Crystal & Space group & System & Method & Remark & Defect–dislocation interaction energy, attraction counted as positive, Fermi energy 0.23 eV above the valence band edge [eV] & Defect–dislocation interaction energy, attraction counted as positive, Fermi energy 0.93 eV above the valence band edge [eV] \\
\hline
Si & Fd3̄m, cubic & Au substituting for Si at the Lomer dislocation, Burgers vector 1/2⟨110⟩, line along ⟨110⟩, glide plane (001), core structure: 5/7 ring, one defect per 15.4 Å of line & HSE06 on r²SCAN geometries & the same calculation in r2SCAN missed its lab check; the crystal between the cell's cores is strongly sheared & 1.17 & 1.41 \\